{"compound": "BaCo2Nb2O8", "space_group": "I41/acd, no. 142", "method": "r2SCAN+U", "magnetization M [μB per atom]": 0.00}
{"compound": "Mn2Sc2O7", "space_group": "Fd-3m", "method": "HSE06", "magnetization M [μB per atom]": 0.55}
{"compound": "LiPbInO4", "space_group": "Imma", "method": "r2SCAN+rVV10", "magnetization M [μB per atom]": 0.00}
{"compound": "CdC4N2H14Br4", "space_group": "P21/c, no. 14", "method": "r2SCAN+D4", "magnetization M [μB per atom]": 0.00}
{"compound": "Sc7Pt2S2", "space_group": "C2/m, no. 12", "method": "r²SCAN", "magnetization M [μB per atom]": 0.00}
{"compound": "Ca6Zn2O", "space_group": "P21/c", "method": "r²SCAN", "remark": "the magnetic order is undecided", "magnetization M [μB per atom]": 0.01}
{"compound": "GaZr8Ge7O32", "space_group": "I-4, no. 82", "method": "HSE06", "remark": "the magnetic order is undecided", "magnetization M [μB per atom]": 0.02}
{"compound": "LuBi3Nb12O36", "space_group": "Cm, no. 8", "method": "r2SCANh", "magnetization M [μB per atom]": 0.00}
{"compound": "scheelite-type sodium metaperiodate", "method": "HSE06", "magnetization M [μB per atom]": 0.00}
{"compound": "Sc3Zr4N8", "space_group": "C2/m, no. 12", "method": "r2SCANh", "magnetization M [μB per atom]": 0.00}
{"compound": "Hg2CdTe2S", "space_group": "Imm2, no. 44", "method": "r2SCAN+rVV10", "magnetization M [μB per atom]": 0.00}
{"compound": "Hg8Cd3WTe8S4", "space_group": "Cm, no. 8", "method": "r2SCAN+rVV10", "remark": "the magnetic order is undecided", "magnetization M [μB per atom]": 0.00}
{"compound": "olivine-type magnesium thioaluminate", "method": "r²SCAN", "magnetization M [μB per atom]": 0.00}
{"compound": "Ba3Ga5", "space_group": "P63/mmc", "method": "r²SCAN", "magnetization M [μB per atom]": 0.00}
{"compound": "ε-copper(I) antimonide", "method": "GGA-PBEsol", "magnetization M [μB per atom]": 0.00}
{"compound": "C4S6", "space_group": "P21/c, no. 14", "method": "r2SCAN+rVV10", "magnetization M [μB per atom]": 0.00}
{"compound": "Hf5Sn3B", "space_group": "P63/mcm, no. 193", "method": "r²SCAN", "magnetization M [μB per atom]": 0.00}
{"compound": "beta-mercury tetraborate", "method": "HSE06", "magnetization M [μB per atom]": 0.00}
{"compound": "Mg3MnTe4", "space_group": "P-4m2, no. 115", "method": "r²SCAN", "magnetization M [μB per atom]": 0.00}
{"compound": "Tm3As2S", "space_group": "Immm, no. 71", "method": "r²SCAN", "remark": "4f moments left out", "magnetization M [μB per atom]": 0.00}
{"compound": "Mg6Se5S", "space_group": "C2/m, no. 12", "method": "r²SCAN", "magnetization M [μB per atom]": 0.00}
{"compound": "Sr7Ti6Ir2NbO24", "space_group": "P1", "method": "r²SCAN", "remark": "the magnetic order is undecided", "magnetization M [μB per atom]": 0.03}
{"compound": "h-thulium manganite", "method": "r²SCAN", "remark": "4f moments left out; the magnetic order is undecided", "magnetization M [μB per atom]": 0.27}
{"compound": "DyHg3", "space_group": "P63/mmc, no. 194", "method": "r²SCAN", "remark": "4f moments left out", "magnetization M [μB per atom]": 0.00}
{"compound": "SrAl2Te4", "space_group": "I422, no. 97", "method": "HSE06+D3", "magnetization M [μB per atom]": 0.00}
{"compound": "In4SnSb4", "space_group": "I4/m, no. 87", "method": "r2SCAN+rVV10", "magnetization M [μB per atom]": 0.00}
{"compound": "Ca3TlBi2", "space_group": "Immm", "method": "r2SCAN+rVV10", "magnetization M [μB per atom]": 0.00}
{"compound": "Pr3Th5As8", "space_group": "R-3m", "method": "r2SCAN+rVV10", "remark": "4f moments left out", "magnetization M [μB per atom]": 0.00}
{"compound": "Li3Cu4", "space_group": "R3", "method": "r²SCAN", "magnetization M [μB per atom]": 0.00}
{"compound": "NaBC4N4", "space_group": "Fd-3m", "method": "HSE06", "magnetization M [μB per atom]": 0.00}
{"compound": "Cs2AgScBr6", "space_group": "Fm-3m, no. 225", "method": "HSEsol", "magnetization M [μB per atom]": 0.00}
{"compound": "W3Fe3N", "space_group": "Fd-3m, no. 227", "method": "r²SCAN", "magnetization M [μB per atom]": 1.15, "experimental value": "saturation moment per atom = 0.326 μB (eta-6 carbide type, polycrystal, 5 K, SQUID magnetometry)"}